First-principles data

1. MgSiO3 post-perovskite (Cmcm), Ta substituting for Mg, 1 in 12: r2SCAN ΔE_sub 6.69 eV